{"formula": "Ca2LaTaO6", "sg": "#7", "xc": "r²SCAN", "heat of formation [eV atom⁻¹]": -3.45}